La4GePTe2 (#10), neutral La vacancy defect (next to 1 Ge, 2 P and 3 Te), 32-atom cell, from the pure elements by DFT-LDA (remark: doubtful: it includes the strain energy of another functional's geometry) => formation enthalpy 4.29 eV
Au9AgIn2 (P4/mmm), neutral Ag interstitial, 24-atom cell, from the pure elements by MACE-MPA-0 (machine-learned potential) => formation enthalpy 3.26 eV
Ti2Se3 (#11), neutral interstitial Ti, 30-atom cell, Se-rich by SevenNet-0 (machine-learned potential) => formation enthalpy 2.04 eV
SrNiGe2 (P2/m), neutral Ge vacancy (site 3 of 3), 32-atom cell, from the pure elements by AM05 (remark: doubtful: it includes the strain energy of another functional's geometry) => formation enthalpy 1.91 eV